amorphous InGaZnO4 with a low mass density of 4.75 g cm⁻³, In atom (neighbours O at 1.99, 2.03, 2.07 and 2.14 Å; nearest metal Ga at 2.89 Å), pristine, quenched model 7 | r2SCAN ΔSCF (remark: not checked against measurements; a learned potential made the glass) | In 3d XPS binding energy shift vs. the mean over In atoms in the defect-free film: 0.37 eV